## clean monoclinic ZrO2(001), ordered monolayer of the amine C18H39N (R-NH2 → RNH2*, R = octadecyl), 3.73 molecules per square nanometre, with 1 in the computational cell
rev-vdW-DF2 results
number of gauche bonds in the tails: 0 per cell
mean number of bonds to the surface: 1 per molecule
bond length from the molecule's N to the surface's Zr: 2.40 Å